Compound & Symmetry & System & Theory & Remark & Result \\
\hline
HfWS4 & P21 & - & DFT (PBEsol) & - & Hill-averaged shear modulus GH 46.57 GPa; Young's modulus (Voigt–Reuss–Hill average) 118.5 GPa; Poisson's ratio from the Hill-averaged bulk and shear moduli 0.273; longitudinal wave velocity of the polycrystalline aggregate 4.360 km/s; transverse wave speed cT in a polycrystalline solid 2.438 km/s; Debye temperature derived from elastic moduli 312.2 K \\
Mg-Zn compound Mg4Zn3 & P6/mmm, no. 191 & substitutional Ag impurity at the Mg site (14-fold site), 1 in 24 & vdW-DF-C09 & - & density of electronic states g(E) within roughly 0.4 eV on either side of the Fermi level 0.310 states/eV per atom \\
Ir-Al compound IrAl2 & P-62m, no. 189 & (10-10)-oriented surface, 12.3 Å film & TM & - & work function Φ 4.7 eV \\
scandium hafnium nitride ScHfN & P3m1, no. 156 & (11-20)-oriented surface, 8.0 Å film & HISS & - & work function Φ 3.3 eV \\
Ti4AuC2As & P-6m2, no. 187 & substitutional Ag impurity at the Au site, 1 in 4 & DFT (PBEsol) & - & density of electronic states g(E) within roughly 0.4 eV on either side of the Fermi level 0.629 states/eV per atom \\
CrZnSF5 & P1, no. 1 & substitutional Al impurity at the Zn site (4-fold site), 1 in 4 & rMS-RPBEl & doubtful: the run may have ended in a false, metastable or unconverged electronic or spin state & total spin moment ms of the cell 13 μ_B \\
Pt3TeS2Se3 & Cm & - & rev-vdW-DF2 & - & density of electronic states g(E) within roughly 0.4 eV on either side of the Fermi level 0.235 states/eV per atom \\
GaB2P3 & Imm2, no. 44 & - & SevenNet-l3i5 (machine-learned potential) & - & mean atomic volume 14 A^3/atom \\
Ta-V-Ru compound Ta6VRu & I4/mmm, no. 139 & substitutional Mo impurity at the vanadium site, 1 in 4 & r2SCAN meta-GGA & - & substitutional energy -0.6 eV \\
Nb-Ag-In compound NbAgIn2 & P4/mmm, no. 123 & substitutional Li impurity at the Ag site, 1 in 8 & r2SCAN+D3(BJ)-ATM & - & density of electronic states g(E) within roughly 0.4 eV on either side of the Fermi level 0.309 states/eV per atom \\
Ba-Rh-Ni compound Ba2RhNi2 & R-3m, no. 166 & - & SevenNet-0 (machine-learned potential) & - & ΔHf -0.2 eV per atom \\
magnesium scandium tin nitride MgSc6SnN8 & P-42m, no. 111 & substitutional Nb impurity at the Sn site, 1 in 4 & r2SCAN meta-GGA & - & lattice constant a 4.874 Å; c 9.676 Å; mean distance between the dopant and its 4 nearest neighbours 1.971 Å; ΔV_atom/V_atom -0.242 % \\